Task: estimate the DFT-r2SCAN result for Li6Fe3Sc5S14 in P3m1.
Answer: volume 18.4 Å³/atom

Task: estimate the DFT-PBE result for Sc3Sb in Pm-3m.
Answer: largest atomic moment 0.47 μB, magnetisation 0.25 T, size of the spin polarisation at Fermi level 1 % and lead of parallel spins over the best other order 15 meV per magnetic atom